Task: estimate the r2SCAN+U result for Sr$_2$Ca$_3$V$_3$O$_{13}$ (space group P6$_3$/m, #176).
Answer: shear modulus 38 GPa and Young's modulus 98 GPa

Task: estimate the r2SCAN+rVV10 result for BeGaAsTe (space group Pmn2$_1$, #31).
Answer: shear modulus 45 GPa and Young's modulus 110 GPa

Q: What does r2SCAN+rVV10 give for Co2Si3Te3 (space group R-3)?
A: The shear modulus is 80 GPa and the Young's modulus is 190 GPa.

Task: estimate the r²SCAN result for Sr2FeTiO6 (space group I4/m).
Answer: shear modulus 93 GPa and Young's modulus 234 GPa

Task: estimate the r²SCAN result for KNiCr4S8 (space group C2/m).
Answer: shear modulus 31 GPa and Young's modulus 80 GPa

Q: What does r²SCAN give for Ba$_2$LaFe$_3$O$_8$ (space group P4/mmm, #123)?
A: The shear modulus is 70 GPa and the Young's modulus is 180 GPa.

Task: estimate the r2SCAN+rVV10 result for Ag$_2$CdGeTe$_4$ (space group I$\bar{4}$, #82).
Answer: shear modulus 14 GPa and Young's modulus 37 GPa

Q: What does r2SCAN+D4 give for MoTeSe (space group P$\bar{3}$m1, #164)?
A: The shear modulus is 30 GPa and the Young's modulus is 72 GPa.

Task: estimate the r²SCAN result for CoOsP (space group Pnma, #62).
Answer: shear modulus 101 GPa and Young's modulus 269 GPa

Task: estimate the r2SCAN+rVV10 result for BaPbS$_2$ (space group R$\bar{3}$m, #166).
Answer: shear modulus 27 GPa and Young's modulus 70 GPa

Task: estimate the r2SCAN+U result for LuY$_8$Mn$_7$O$_{24}$ (space group P$\bar{1}$, #2).
Answer: shear modulus 72 GPa and Young's modulus 189 GPa

Task: estimate the r²SCAN result for CeMoO4Cl (space group C2/m).
Answer: shear modulus 17 GPa and Young's modulus 48 GPa

Q: What does r2SCAN+rVV10 give for CdSiP$_2$ (space group P4$_1$2$_1$2, #92)?
A: The shear modulus is 22 GPa and the Young's modulus is 59 GPa.

Q: What does r²SCAN give for RbNdO$_2$ (space group R$\bar{3}$m, #166)?
A: The shear modulus is 43 GPa and the Young's modulus is 110 GPa.

Task: estimate the r2SCAN+rVV10 result for Pt$_2$Au$_3$GeTe$_{12}$ (space group P2/m, #10).
Answer: shear modulus 26 GPa and Young's modulus 64 GPa

Q: What does r²SCAN give for Pb$_4$PtIr$_3$O$_{14}$ (space group C2/m, #12)?
A: The shear modulus is 84 GPa and the Young's modulus is 214 GPa.